crystal & symmetry & method & result & experiment \\
\hline
Ta$_5$W$_4$ & I4/mmm & r2SCAN+rVV10 & ratio of the second-greatest to the greatest of the three principal plasma energies 0.78; share of sunlight that a flat surface absorbs 37 %; transmittance of daylight through a film 10 nm thick 22 %; plasmonic quality −ε1/ε2 at 1064 nm 0.82; reflectance at 1064 nm 77 %; contrast of the reflectance between polarisations at 1064 nm 0 points & - \\
(10$\bar{1}$) Pb$_2$TeO$_5$ surface & C2/c & r²SCAN & surface energy 0.46 J/m² & - \\
LaIr6B4 & P6/mmm & r²SCAN & net moment 0.00 μB per atom & - \\
Ti$_2$NbBi & P4$_2$/mmc & r2SCAN+rVV10 & width of the hyperbolic range of photon energy 0.00 eV; chroma C* 4; lightness L* 79; redness a* 1; yellowness b* 4; least plasma energy over polarisations 3.01 eV & - \\
W (tungsten) & - & r²SCAN & energy of formation 0.00 eV per atom & - \\
Co2SiO4 & Pnma & r²SCAN & energy of formation -1.93 eV per atom & formation enthalpy -353 kcal/mol (single crystal, 298 K) \\
Pd$_4$Ag$_3$ & R$\bar{3}$m & r²SCAN & net moment 0.00 μB per atom & - \\
Y$_7$Ni$_2$Te$_2$ & Imm2 & r²SCAN & volume 26.7 Å³ per atom & - \\